DFT results

Calculations on the complex of Zr(N(CH3)2)3(NH2NH) with HN(CH3)2 formed in the gas-phase protolysis of Zr(N(CH3)2)4 by N2H4 (singlet) with ωB97X-D3(BJ) yield a zirconium–nitrogen distance for the bond that the reaction cleaves of 2.52 Å, a MBO(Zr–N) for the bond broken during the reaction of 0.24, a hydrogen–nitrogen distance for the bond that the reaction cleaves of 3.04 Å, a MBO(H–N) for the bond broken during the reaction of 0.00, a Zr–N separation for the bond created by the reaction of 2.11 Å and a Mayer bond order (MBO) of the Zr–N bond created during the reaction of 1.15.
With ωB97X-D3(BJ), we obtain for gaseous Zr(NMe2)3(OSiH3) (name: tris(dimethylamido)(siloxo)zirconium) a centre-to-ligand Zr–N distance of 2.031 Å, a d(Zr–O) of 1.991 Å, a N–Zr–N interatomic angle of 108 °, a smallest N–Zr–O valence angle of 110 ° and a maximum N-Zr-O angle of 111 °.